- TlDy in Pm-3m: DFT (r2SCAN) DOS at EF 0.69 per eV per atom
- Al8Si in I4/mmm: DFT (r2SCAN) DOS at EF 0.38 per eV per atom